DFT results

crystal; symmetry; system; functional; remark; result
InGa2As2Sb; P3m1; -2.4% uniaxial strain along [1-100]; PBE+D3(BJ); -; "energy relative to the unstrained cell 3.837 meV/atom; uniaxial stress, positive in tension -1.851 GPa"
tetragonal SrTiO3; -; +3% shear strain between [110] and [001]; rigid-ion Morse (force field); doubtful; "energy relative to the unstrained cell 4.274 meV/atom; shear stress 3.786 GPa"
SnGeO4; Pmn21; +1% uniaxial strain along [100]; MACE-MPA-0+D3(BJ) (machine-learned potential); -; "energy relative to the unstrained cell 0.922 meV/atom; uniaxial stress, positive in tension 2.746 GPa"
ordered Hf0.25Zr0.5Ti0.25O2; Cmmm; -2% biaxial strain in the (001) plane; PET-MAD-S 1.6 (machine-learned potential); -; "energy relative to the unstrained cell 11.25 meV/atom; mean in-plane stress, positive in tension -7.613 GPa"
ordered Hf0.75Zr0.25O2; P1; +1.5% shear strain between [010] and [001]; r²SCAN; -; "energy relative to the unstrained cell 0.866 meV/atom; shear stress 1.521 GPa"
ordered Si0.5Sn0.5; Pmma; -2% uniaxial strain along [010]; MACE-MPA-0 (machine-learned potential); -; "energy relative to the unstrained cell 1.571 meV/atom; uniaxial stress, positive in tension -0.922 GPa"
delta-Sb2Te; -; +1% biaxial strain in the (0001) plane; PBE+D3(BJ); -; "energy relative to the unstrained cell 1.417 meV/atom; mean in-plane stress, positive in tension 0.768 GPa"
WCrGe2Si2; Amm2; +2% biaxial strain in the (100) plane, other dimensions held; PBE; -; "energy relative to the unstrained cell 14.72 meV/atom; mean in-plane stress, positive in tension 8.185 GPa"
ordered Cd0.5Zn0.5Se0.5S0.5; Pmm2; -2% biaxial strain in the (001) plane; MACE-MPA-0 (machine-learned potential); -; "energy relative to the unstrained cell 3.489 meV/atom; mean in-plane stress, positive in tension -1.161 GPa"
MgGeTi2O6; R3; +1.5% biaxial strain in the (11-20) plane; SevenNet-0+D3(BJ) (machine-learned potential); -; "energy relative to the unstrained cell -3.501 meV/atom; mean in-plane stress, positive in tension 1.503 GPa"
InGa3Al2P6; P-4m2; -3% biaxial strain in the (110) plane; PET-OMat-S (machine-learned potential); -; "energy relative to the unstrained cell 15.39 meV/atom; mean in-plane stress, positive in tension -3.934 GPa"
gamma-TiCu; -; +0.8% uniaxial strain along [100]; SevenNet-l3i5 (machine-learned potential); -; "energy relative to the unstrained cell 0.165 meV/atom; uniaxial stress, positive in tension 0.463 GPa"
MoAsF; R3m; +2.25% uniaxial strain along [1-100], other dimensions held; rVV10; -; "energy relative to the unstrained cell 4.202 meV/atom; uniaxial stress, positive in tension 3.750 GPa"
TaW3Si3Ge; Pmm2; -0.8% biaxial strain in the (100) plane; PET-OMAD-S (machine-learned potential); -; "energy relative to the unstrained cell 1.514 meV/atom; mean in-plane stress, positive in tension -2.191 GPa"
SiO2; P6322; +2.4% biaxial strain in the (10-10) plane; PBE; -; "energy relative to the unstrained cell 10.34 meV/atom; mean in-plane stress, positive in tension 4.197 GPa"
NaPO3; R-3c; -1.5% biaxial strain in the (0001) plane; PBE; -; "energy relative to the unstrained cell 1.698 meV/atom; mean in-plane stress, positive in tension -1.113 GPa"